Simulation summary

crystal  space group  system  functional  remark  result
breaking of the Al-O bond by H3PO4(aq) in aluminum silicate modeled as the cluster Al(OH)2(H2O)-OSi(OH)3  -  1 M etchant, 3 more waters treated explicitly, bond from the metal to the incoming group forms first  B3LYP-D4/C-PCM  this method missed its lab check; the metal has fewer neighbors than in many solids, so may react far more easily than its film; the metal may hold too few waters; ωB97M-V's barriers on metals are below measured ones; forms with a further bridge, which can be much lower, were left out  free energy difference at 25 °C between the two points that fix the ωB97M-V barrier (upper minus lower) 32.2 kJ mol⁻¹
bare Mo(110)  -  ordered monolayer of the phosphonic acid C6H2F5O3P (R-PO(OH)2 → RPO3H* + ½ H2, R = pentafluorophenyl), 2.86 molecules per nm², 1 per cell  optB88-vdW on rev-vdW-DF2 geometries  this kind of calculation missed its lab check; such changes were mostly too negative; noisy by about 0.05 eV  overlayer-induced change in work function ΔW -0.74 eV
hydroxylated monoclinic HfO2(-111), with 2.3 terminal OH and 2.3 bridging OH per nm²  -  surface Hf atom (bonded to 6 O, and to F of the adsorbate; 1.9 Å below the adsorbate-free surface's top heavy atom) beside intact adsorbed CH2F2, coverage 0.76 per nm²  r2SCAN ΔSCF on r2SCAN+rVV10 geometries  its lab check passed, but had no case like this; less sure for a transition metal in a compound  binding energy offset of the hafnium 4f7/2 photoemission peak from the substrate's own peak 0.23 eV; Hf 4f7/2 BE shift from the substrate line (initial-state part only) 0.14 eV; final-state (screening) contribution to the Hf 4f7/2 binding energy shift from the substrate line 0.09 eV
hafnon (HfSiO4)  -  Ge-for-Hf substitution (Ge_Hf), charge +1, spin 1/2, about C1 symmetry, nucleus: O with 1 Si at 1.68 Å, 1 Ge at 1.93 Å and 1 Hf at 2.37 Å, 2.62 Å from the atom with the most spin  r2SCAN on HSE06 geometries  the sign means little, as η is near 1  ¹⁷O quadrupole coupling constant -6.05 MHz
oxygen interstitial in a-InGaZnO4  -  where the defect of charge 0 is a peroxide species, first O coordinated to Ga at 1.88 Å and Zn at 2.07 Å, second to Zn at 2.00 and 2.22 Å, EF at the bottom of the conduction band, with respect to 1/2 O2  DFT-HSE06  a learned potential made the glass; not checked against measurements, and a related check on crystals missed; one site in one model; includes a lasting rearrangement of the glass  E_form, charge state -2 -1.17 eV
HfZrO4  Pc  Ti-for-Hf substitution next to a Sc-for-Hf substitution (Ti_Hf–Sc_Hf), polar orthorhombic phase, Hf and Zr in alternate (001) planes, charge -1, atom: O with 1 Ti at 1.83 Å, 1 Zr at 2.23 Å and 1 Sc at 2.27 Å, 1.8 Å from the defect  HSE06 ΔSCF on r2SCAN geometries  such values missed their lab check  O 1s XPS chemical shift vs. the equivalent site in the defect-free crystal -0.20 eV; O 1s binding energy minus its site-averaged value in the defect-free lattice -0.44 eV
dissociation of adsorbed ZrBr3 into ZrBr2* and Br* on Al-terminated ZrAl3(110) (D0₂₃ structure)  -  -  harmonic transition-state theory on optB88-vdW//rev-vdW-DF2  the same calculation in rev-vdW-DF2 missed its lab check on barriers  log10 of the rate constant of the forward reaction in s⁻¹ at 200 °C 9.9; log10 of the rate constant of the forward reaction in s⁻¹ at 300 °C 10.4; log10 of the rate constant of the forward reaction in s⁻¹ at 400 °C 10.7; log10 of the site-normalized backward rate constant in s⁻¹ at unit coverages, 300 °C 7.9
three-coordinated Ge defect (2 × Ge, 1 × O neighbors) near the interface of Ge(001) with Al2O3  -  0.9 Å into the Ge from interface 1, the upper (001) face of Ge against Al2O3, total charge -1, reaction: Ge-H + H in a bond of the channel → bare Ge + H2  r2SCAN + harmonic transition-state theory  one path at one site in one model; only H's modes are counted; no tunnelling; not checked against measurements  deuterium kinetic isotope effect (kH/kD) for the backward reaction at 125 °C 2.5; deuterium kinetic isotope effect (kH/kD) for the backward reaction at 400 °C 2.2
Cr(CO)5⁻ formation through loss of neutral C2H4 in DEA to gaseous Cr(C2H4)(CO)5  -  -  ωB97M-V//ωB97X-D3(BJ)  not checked against measurements  reaction threshold energy from thermochemistry at 0 K -0.78 eV
first transition state in the aqueous cleavage of the Si-B bond of SiH2(OH)-BH3⁻ (a cluster model of boron-doped silicon) by water (helped by H3PO4)  -  3 further explicit waters, etchant at 1 mol/L, direct path with no adduct; at this point: H transfer  ωB97M-V/SMD//B3LYP-D4  -  Si(central)–B(leaving) Wiberg index 0.95; IAO partial charge of the central Si 0.99 e; IAO charge q(B) of the leaving atom -0.61 e
breaking of the Si-N bond in a cluster model of SiCN, Si(CH3)(NH2)2-NHSiH3, on reaction with H2PO4⁻ in the aqueous phase  -  microsolvated by 3 extra waters, 1 mol/L etchant, associative route  ωB97M-V/SMD//B3LYP-D4  this method missed its lab check  product complex (PC) electronic energy relative to infinitely separated reactants -127.2 kJ mol⁻¹
adsorbed SiH(CH3)3 on Ru(0001) with preadsorbed CH3 at 5.9 per nm²  -  slab area 1.02 × 10⁻¹⁴ cm² per cell  r2SCAN+rVV10//rev-vdW-DF2  the same calculation in rev-vdW-DF2 missed its lab check on clean surfaces; an adsorbed state may be short-lived  binding energy to the surface (negative if bound) -0.53 eV
α-cristobalite SiO2(101) with 2.4 OSiMe3 and 2.4 OH per nm²  -  O atom (in C5H5F3O2; bonded to H and C; donating an H bond to O) of reacted trifluoroacetylacetone (enol) (turned into C6H8F3O2 (with CH3 from the slab, on Si)), coverage 0.61 per nm²  HSE06 ΔSCF on r2SCAN+rVV10 geometries  not checked against measurements; one of several forms of this termination; other products may be lower  core-level O 1s binding-energy shift (relative to O bonded to H and C in gaseous Htfac) -1.46 eV
Ge(110)-H surface  -  reaction GeH3SiH3(g) + H* → GeH3* + SiH4(g) (exchange with a surface group; the molecule's Ge atom gives one of its own H atoms to the leaving group, and takes the surface's) at a surface Ge atom, slab model with a 1.36 nm² lateral cell  r2SCAN+rVV10  not checked against measurements  forward reaction barrier from the adsorbed state 1.46 eV; transition state energy with respect to the isolated reactants 1.22 eV; reverse activation barrier measured from the adsorbed final state 1.72 eV; overall barrier height, largest energy difference between any state and a later, higher one, counting desorption 1.46 eV
amorphous In-Ga-Zn-O (In:Ga:Zn = 3:1:1)  -  O atom (bonded to 1 In, 2 Ga and 1 Zn at 1.90 to 2.31 Å), melt-quench model no. 6, without defects  r2SCAN with semicore states  such values missed their lab check; a learned potential made the glass  ¹⁷O quadrupole coupling C_Q (eQV_zz/h) 3.39 MHz
non-crystalline In-Zn oxide of metal composition In:Zn = 5:1  -  O atom (of those within 4 Å) whose 1s level changes most at an O vacancy (charge +2)  r2SCAN with half a core hole  such values missed their lab check; a learned potential made the glass; some sites aren't minima in HSE06; some sites include a lasting rearrangement of the glass  O K-edge XAS center-of-mass shift vs. the same atom with no defect (avg. of the 8 sites with 3 O–In and 1 O–Zn bonds) -0.24 eV; average defect-induced shift in the spectral centroid of the O K edge, same atom with and without the defect, for the 13 absorbing sites bonded to 4 In -0.21 eV
α-SnO  P4/nmm  F on O's site next to interstitial H, charge +2, C1 symmetry, local vibrational mode: the 2nd highest of 3, a bend or wag of H across its bond to O  DFT-r2SCAN  -  change in harmonic wavenumber upon deuteration at the defect's H site -282.9 cm⁻¹; ν(H)/ν(D) (harmonic, H → D at the defect) 1.398
vapor-phase ligand metathesis of TaHBr4 with AlH3 giving TaH2Br3 and AlH2Br  -  -  PW6B95-D3(BJ)//ωB97X-D3(BJ)  not checked against measurements  ΔH of reaction at 298 K -15.8 kJ mol⁻¹
amorphous In-Ga-Zn-O (In:Ga:Zn = 10:1:1)  -  O atom (bonded to 3 In at 2.00 to 2.12 Å), melt-quench model no. 7, without defects  r2SCAN with semicore states  such values missed their lab check; a learned potential made the glass  ¹⁷O quadrupole coupling C_Q (eQV_zz/h) 4.77 MHz
gaseous Cr(CO)3(NCMe)  -  name: (acetonitrile)tricarbonylchromium  ωB97M-V//ωB97X-D3(BJ)  not checked against measurements  adiabatic electron affinity (EA_a) 1.48 eV
MgO  Fm-3m  interstitial H, net spin 1 μB at charge 0 and 0 μB at charge -1  DFT-r2SCAN  one charge is never the lowest (negative U)  total mass-weighted distortion ΔQ (0/-1) 1.75 amu^½ Å; max. atomic displacement, 0/-1 0.16 Å
reaction Si2H6* → 2 SiH3* on Ni/Si-terminated NiSi(111) precovered with 6.9 Cl per nm²  -  slab area 1.16 × 10⁻¹⁴ cm² per cell  harmonic transition-state theory on optB88-vdW//rev-vdW-DF2  the same calculation in rev-vdW-DF2 missed its lab check on clean surfaces' barriers; the surface itself rearranges; the layer rearranges into a higher form than its reference, and a lower one may exist; only an estimate, as no saddle converged  log10 of the rate constant of the forward reaction in s⁻¹ at 200 °C -3.8; log10 of the rate constant of the forward reaction in s⁻¹ at 300 °C -1.1; log10 of the rate constant of the forward reaction in s⁻¹ at 400 °C 0.8; log10 of the site-normalized backward rate constant in s⁻¹ at unit coverages, 300 °C -3.6; log₁₀ of the reaction probability per gas-surface collision at 300 °C, without blocking by the layer -13.8
a 6-atom Mn cluster on bare Si(100), with buckled dimers (p(2×2))  -  lowest form found, unreacted with the surface  r2SCAN+rVV10  this method missed its lab check; an atom lies within the surface; includes a change of depth between the clusters; the flat form isn't level  binding energy relative to separate adsorbed clusters of 4 and 2 atoms (positive if bound) 0.73 eV
Zn substituting for Co at the coincidence interface of Si-terminated CoSi2(111) with β-Si3N4(0001)  -  solute coverage 1 atom per 0.49 nm², 4:1 coincidence cell, 0° rotation, Si3N4 strained -1.2% and -1.2%  RPBE  not checked against measurements; an idealized interface, with no sites tried inside the Si3N4; depends on the coverage, as the cell is narrow  energy of the solute at its most stable segregation site minus that on a substitutional site in bulk CoSi2 -0.83 eV